According to LAK on r²SCAN geometries, an H atom (neighbours Zn at 1.66 Å (which has 4 O), In at 2.01 Å (4 O); nearest O at 2.61 and 2.62 Å) at interstitial H (charge -1; as H on metal; nearest metals Zn at 1.7 Å, In at 2.0 Å, Zn at 2.4 Å, Ga at 3.2 Å and In at 3.2 Å) in a-InGaZnO (In:Ga:Zn = 4:2:3) (remark: such values missed their lab check, which had only other elements; a learned potential made the glass; usually not the lowest form at this charge) has a C_Q (e²qQ/h) of ²H of 0.060 MHz and an asymmetry parameter η of the electric field gradient tensor of 0.10.

According to LAK on r²SCAN geometries, an H atom (neighbours In at 1.97 Å (which has 5 O), In at 2.00 Å (4 O); nearest O at 2.50 and 2.54 Å) at an O vacancy holding two H (charge 0; as two H on metals; the missing O was bonded to 1 In and 2 Ga; nearest metals Ga at 1.9 Å, In at 2.4 Å, In at 3.1 Å, Ga at 3.3 Å and Ga at 3.4 Å) in amorphous indium-gallium oxide (1:2 In:Ga) (remark: such values missed their lab check, which had only other elements; a learned potential made the glass; includes a lasting rearrangement of the glass; the sign means little, as η is near 1) has a C_Q (e²qQ/h) of ²H of -0.029 MHz and an asymmetry parameter η of the electric field gradient tensor of 0.93.

According to LAK on r²SCAN geometries, an H atom (neighbours Ga at 1.60 Å (which has 4 O), Ga at 2.14 Å (5 O), Ga at 2.19 Å (4 O); nearest O at 2.54 and 2.56 Å; H at 2.15 Å) at an O vacancy holding two H (charge 0; as two H on metals; the missing O was bonded to 3 Ga; nearest metals Ga at 1.7 Å, Ga at 1.9 Å, Ga at 2.1 Å, Ga at 2.9 Å and Ga at 3.2 Å) in Ga2O3 (amorphous) (remark: such values missed their lab check, which had only other elements; a learned potential made the glass) has a C_Q (e²qQ/h) of ²H of 0.072 MHz and an asymmetry parameter η of the electric field gradient tensor of 0.19.

At the r2SCAN level, an H atom (neighbours Ga at 1.53 Å (which has 3 O); nearest O at 2.86 and 2.91 Å) at interstitial H (charge -1; as H on metal; nearest metals Ga at 1.5 Å, Ga at 3.2 Å and In at 4.0 Å) in amorphous InGaZnO4 of low density (4.75 g/cm³) (remark: such values missed their lab check, which had only other elements; a learned potential made the glass; usually not the lowest form at this charge) shows a C_Q (e²qQ/h) of ²H of 0.082 MHz and an asymmetry parameter η of the electric field gradient tensor of 0.01.

According to LAK on r²SCAN geometries, an H atom (neighbours Ga at 1.66 Å (which has 4 O), Ga at 1.75 Å (4 O); nearest O at 2.35 and 2.40 Å) at an O vacancy holding one H (charge -1; as H on metal; the missing O was bonded to 1 In, 2 Ga and 1 Zn; nearest metals Ga at 1.8 Å, In at 2.0 Å, In at 2.2 Å, Zn at 2.5 Å and In at 3.2 Å) in a-InGaZnO (In:Ga:Zn = 1:2:1) (remark: such values missed their lab check, which had only other elements; a learned potential made the glass; the structure isn't a minimum in HSE06; metals trap two of the electrons, and in HSE06 such forms are almost never as stable as charge +1) has a C_Q (e²qQ/h) of ²H of 0.092 MHz and an asymmetry parameter η of the electric field gradient tensor of 0.12.

At the LAK on r²SCAN geometries level, an H atom (neighbours In at 1.78 Å (which has 4 O), Zn at 2.03 Å (4 O); nearest O at 2.55 and 2.82 Å) at an O vacancy holding two H (charge 0; as two H on metals; the missing O was bonded to 2 In and 1 Zn; nearest metals In at 2.0 Å, Zn at 2.3 Å, In at 2.4 Å, Ga at 2.8 Å and Ga at 3.4 Å) in amorphous In-Ga-Zn oxide (In:Ga:Zn = 3:2:1) (remark: such values missed their lab check, which had only other elements; a learned potential made the glass) shows a C_Q (e²qQ/h) of ²H of 0.063 MHz and an asymmetry parameter η of the electric field gradient tensor of 0.15.

At the LAK on r²SCAN geometries level, an H atom (neighbours In at 1.95 Å (which has 5 O), In at 1.96 Å (5 O); nearest O at 2.60 and 2.77 Å) at an O vacancy holding one H (charge +1; as H on metal; the missing O was bonded to 3 In and 1 Ga; nearest metals In at 2.2 Å, In at 2.3 Å, Zn at 2.8 Å, In at 2.8 Å and Ga at 3.3 Å) in a-InGaZnO (In:Ga:Zn = 4:1:1) (remark: such values missed their lab check, which had only other elements; a learned potential made the glass) shows a C_Q (e²qQ/h) of ²H of 0.034 MHz and an asymmetry parameter η of the electric field gradient tensor of 0.78.

According to HSE06 on r²SCAN geometries, an H atom (neighbours Ga at 1.56 Å (which has 3 O); nearest O at 2.71 and 2.82 Å) at an O vacancy holding one H (charge -1; as H on metal; the missing O was bonded to 1 Ga and 3 Zn; nearest metals Ga at 1.7 Å, Zn at 2.0 Å, Zn at 2.5 Å, Zn at 2.6 Å and Zn at 3.3 Å) in a-InGaZnO (In:Ga:Zn = 1:1:4) (remark: such values missed their lab check, which had only other elements; a learned potential made the glass; it may ionize in a larger cell; metals trap two of the electrons, and in HSE06 such forms are almost never as stable as charge +1; includes a lasting rearrangement of the glass) has a C_Q (e²qQ/h) of ²H of 0.077 MHz and an asymmetry parameter η of the electric field gradient tensor of 0.10.

According to r2SCAN, an H atom (of a hydroxyl; nearest O at 1.017 and 1.58 Å; its O has Ga at 1.93 Å (which has 5 O), Zn at 2.12 Å (5 O), In at 2.27 Å (5 O)) at an O vacancy holding two H (charge +2; as one H on metal and a hydroxyl; the missing O was bonded to 2 In, 1 Ga and 1 Zn; nearest metals Zn at 1.9 Å, In at 2.2 Å, Ga at 2.4 Å, In at 2.6 Å and Zn at 3.2 Å) in a-InGaZnO (In:Ga:Zn = 2:1:2) (remark: such values missed their lab check, which had only other elements; a learned potential made the glass) has a C_Q (e²qQ/h) of ²H of 0.153 MHz and an asymmetry parameter η of the electric field gradient tensor of 0.02.

At the HSE06 on r²SCAN geometries level, an H atom (of a hydroxyl; nearest O at 0.972 and 2.23 Å; its O has Zn at 2.03 Å (which has 4 O), Zn at 2.12 Å (4 O), Zn at 2.13 Å (4 O)) at interstitial H (charge +1; as a hydroxyl; nearest metals Zn at 2.5 Å, Zn at 2.5 Å, Zn at 2.5 Å, Zn at 2.9 Å and Ga at 2.9 Å) in amorphous gallium-zinc oxide (1:2 Ga:Zn) (remark: such values missed their lab check, which had only other elements; a learned potential made the glass) shows a C_Q (e²qQ/h) of ²H of 0.282 MHz and an asymmetry parameter η of the electric field gradient tensor of 0.03.

According to HSE06 on r²SCAN geometries, an H atom (of a hydroxyl; nearest O at 0.995 and 1.62 Å; its O has Zn at 1.91 Å (which has 4 O), Ga at 1.98 Å (5 O), Zn at 2.46 Å (5 O)) at interstitial H (charge -1; as a hydroxyl; nearest metals Zn at 2.3 Å, Zn at 2.4 Å, Ga at 2.7 Å, Zn at 2.7 Å and Ga at 2.7 Å) in a-InGaZnO (In:Ga:Zn = 2:2:1) (remark: such values missed their lab check, which had only other elements; a learned potential made the glass; the structure isn't a minimum in HSE06; metals trap two of the electrons, and in HSE06 such forms are almost never as stable as charge +1) has a C_Q (e²qQ/h) of ²H of 0.197 MHz and an asymmetry parameter η of the electric field gradient tensor of 0.07.

According to HSE06 on r²SCAN geometries, an H atom (neighbours Zn at 1.66 Å (which has 3 O), Zn at 1.81 Å (3 O); nearest O at 2.73 and 2.86 Å) at an O vacancy holding one H (charge +1; as H on metal; the missing O was bonded to 4 Zn; nearest metals Zn at 2.0 Å, Zn at 2.1 Å, Zn at 2.2 Å, Zn at 2.6 Å and Zn at 3.6 Å) in amorphous indium-zinc oxide (1:5 In:Zn) (remark: such values missed their lab check, which had only other elements; a learned potential made the glass; includes a lasting rearrangement of the glass) has a C_Q (e²qQ/h) of ²H of 0.057 MHz and an asymmetry parameter η of the electric field gradient tensor of 0.44.

At the LAK on r²SCAN geometries level, an H atom (of a hydroxyl; nearest O at 0.998 and 1.67 Å; its O has Zn at 1.97 Å (which has 5 O), In at 2.31 Å (5 O), In at 2.34 Å (5 O)) at interstitial H (charge +1; as a hydroxyl; nearest metals Zn at 2.3 Å, Zn at 2.3 Å, In at 2.6 Å, In at 2.9 Å and In at 3.0 Å) in a-InGaZnO (In:Ga:Zn = 3:1:2) (remark: such values missed their lab check, which had only other elements; a learned potential made the glass) shows a C_Q (e²qQ/h) of ²H of 0.197 MHz and an asymmetry parameter η of the electric field gradient tensor of 0.09.

At the LAK on r²SCAN geometries level, an H atom (neighbours Ga at 1.72 Å (which has 4 O), Ga at 1.87 Å (4 O); nearest O at 2.62 and 2.62 Å) at an O vacancy holding one H (charge +1; as H on metal; the missing O was bonded to 3 Ga; nearest metals Ga at 1.9 Å, Ga at 2.1 Å, Ga at 2.3 Å, In at 3.0 Å and Ga at 3.4 Å) in amorphous indium-gallium oxide (1:5 In:Ga) (remark: such values missed their lab check, which had only other elements; a learned potential made the glass) shows a C_Q (e²qQ/h) of ²H of 0.063 MHz and an asymmetry parameter η of the electric field gradient tensor of 0.20.

According to HSE06 on r²SCAN geometries, an H atom (neighbours In at 1.89 Å (which has 5 O), In at 1.97 Å (5 O); nearest O at 2.52 and 2.57 Å) at interstitial H (charge -1; as H on metal; nearest metals In at 1.9 Å, In at 2.0 Å, Ga at 3.0 Å, In at 3.1 Å and In at 3.4 Å) in amorphous indium-gallium oxide (3:1 In:Ga) (remark: such values missed their lab check, which had only other elements; a learned potential made the glass; usually not the lowest form at this charge; includes a lasting rearrangement of the glass) has a C_Q (e²qQ/h) of ²H of 0.063 MHz and an asymmetry parameter η of the electric field gradient tensor of 0.07.

According to LAK on r²SCAN geometries, an H atom (neighbours Ga at 1.66 Å (which has 4 O), In at 2.39 Å (3 O), In at 2.44 Å (5 O); nearest O at 2.61 and 2.71 Å) at an O vacancy holding two H (charge 0; as two H on metals; the missing O was bonded to 3 In and 1 Ga; nearest metals Ga at 1.9 Å, In at 2.3 Å, In at 2.3 Å, In at 2.4 Å and In at 3.5 Å) in amorphous In-Ga-Zn oxide (In:Ga:Zn = 5:1:3) (remark: such values missed their lab check, which had only other elements; a learned potential made the glass) has a C_Q (e²qQ/h) of ²H of 0.060 MHz and an asymmetry parameter η of the electric field gradient tensor of 0.09.

At the HSE06 on r²SCAN geometries level, an H atom (neighbours Ga at 1.55 Å (which has 4 O); nearest O at 2.33 and 2.43 Å) at interstitial H (charge -1; as H on metal; nearest metals Ga at 1.5 Å, Zn at 2.6 Å, Ga at 3.0 Å, Ga at 3.0 Å and Ga at 3.1 Å) in a-InGaZnO (In:Ga:Zn = 1:3:2) (remark: such values missed their lab check, which had only other elements; a learned potential made the glass; usually not the lowest form at this charge) shows a C_Q (e²qQ/h) of ²H of 0.077 MHz and an asymmetry parameter η of the electric field gradient tensor of 0.07.

According to r2SCAN, an H atom (neighbours In at 1.85 Å (which has 4 O), Zn at 1.86 Å (4 O); nearest O at 2.72 and 2.80 Å) at an O vacancy holding two H (charge +2; as one H on metal and a hydroxyl; the missing O was bonded to 2 In and 1 Zn; nearest metals Zn at 1.9 Å, In at 2.0 Å, In at 2.3 Å, In at 3.2 Å and In at 3.4 Å) in amorphous indium-zinc oxide (1:1 In:Zn) (remark: such values missed their lab check, which had only other elements; a learned potential made the glass) has a C_Q (e²qQ/h) of ²H of 0.049 MHz and an asymmetry parameter η of the electric field gradient tensor of 0.49.

According to HSE06 on r²SCAN geometries, an H atom (neighbours In at 1.97 Å (which has 5 O), In at 2.11 Å (5 O), Zn at 2.16 Å (4 O); nearest O at 2.61 and 2.65 Å) at an O vacancy holding one H (charge +1; as H on metal; the missing O was bonded to 2 In, 1 Ga and 1 Zn; nearest metals In at 2.1 Å, Zn at 2.2 Å, In at 2.2 Å, Ga at 2.5 Å and Zn at 3.0 Å) in amorphous In-Ga-Zn oxide (In:Ga:Zn = 2:1:1) (remark: such values missed their lab check, which had only other elements; a learned potential made the glass) has a C_Q (e²qQ/h) of ²H of 0.023 MHz and an asymmetry parameter η of the electric field gradient tensor of 0.70.

According to HSE06 on r²SCAN geometries, an H atom (of a hydroxyl; nearest O at 0.981 and 1.93 Å; its O has Zn at 1.96 Å (which has 4 O), Zn at 2.10 Å (5 O), Zn at 2.13 Å (4 O)) at interstitial H (charge +1; as a hydroxyl; nearest metals Zn at 2.5 Å, Zn at 2.5 Å, Zn at 2.6 Å, Zn at 2.6 Å and Zn at 2.6 Å) in amorphous indium-zinc oxide (1:3 In:Zn) (remark: such values missed their lab check, which had only other elements; a learned potential made the glass; includes a lasting rearrangement of the glass) has a C_Q (e²qQ/h) of ²H of 0.243 MHz and an asymmetry parameter η of the electric field gradient tensor of 0.04.

At the HSE06 on r²SCAN geometries level, an H atom (neighbours Zn at 1.56 Å (which has 3 O); nearest O at 2.58 and 2.66 Å) at interstitial H (charge -1; as H on metal; nearest metals Zn at 1.6 Å, Ga at 2.6 Å, Ga at 2.7 Å, Ga at 3.1 Å and Ga at 3.1 Å) in a-InGaZnO (In:Ga:Zn = 2:3:1) (remark: such values missed their lab check, which had only other elements; a learned potential made the glass; usually not the lowest form at this charge) shows a C_Q (e²qQ/h) of ²H of 0.063 MHz and an asymmetry parameter η of the electric field gradient tensor of 0.11.

At the LAK on r²SCAN geometries level, an H atom (neighbours Zn at 1.65 Å (which has 4 O), In at 1.89 Å (5 O); nearest O at 2.55 and 2.68 Å) at an O vacancy holding two H (charge +2; as one H on metal and a hydroxyl; the missing O was bonded to 1 In and 3 Zn; nearest metals Zn at 1.8 Å, In at 2.0 Å, Zn at 2.4 Å, Zn at 2.4 Å and In at 3.6 Å) in a-InGaZnO (In:Ga:Zn = 5:1:6) (remark: such values missed their lab check, which had only other elements; a learned potential made the glass; includes a lasting rearrangement of the glass) shows a C_Q (e²qQ/h) of ²H of 0.057 MHz and an asymmetry parameter η of the electric field gradient tensor of 0.57.

According to LAK on r²SCAN geometries, an H atom (neighbours Zn at 1.66 Å (which has 4 O), In at 2.01 Å (5 O); nearest O at 2.66 and 2.69 Å) at an O vacancy holding one H (charge -1; as H on metal; the missing O was bonded to 2 In and 2 Zn; nearest metals Zn at 2.0 Å, In at 2.3 Å, In at 2.4 Å, Ga at 2.5 Å and Zn at 2.6 Å) in amorphous In-Ga-Zn oxide (In:Ga:Zn = 3:1:1) (remark: such values missed their lab check, which had only other elements; a learned potential made the glass; it may ionize in a larger cell; metals trap two of the electrons, and in HSE06 such forms are almost never as stable as charge +1) has a C_Q (e²qQ/h) of ²H of 0.046 MHz and an asymmetry parameter η of the electric field gradient tensor of 0.56.

At the r2SCAN level, an H atom (neighbours Ga at 1.59 Å (which has 4 O), Ga at 2.15 Å (3 O); nearest O at 2.46 and 2.61 Å) at an O vacancy holding one H (charge -1; as H on metal; the missing O was bonded to 3 Ga; nearest metals Ga at 1.5 Å, Ga at 1.7 Å, Ga at 1.9 Å, Ga at 3.3 Å and Ga at 3.5 Å) in amorphous gallium-zinc oxide (5:1 Ga:Zn) (remark: such values missed their lab check, which had only other elements; a learned potential made the glass; metals trap two of the electrons, and in HSE06 such forms are almost never as stable as charge +1) shows a C_Q (e²qQ/h) of ²H of 0.066 MHz and an asymmetry parameter η of the electric field gradient tensor of 0.13.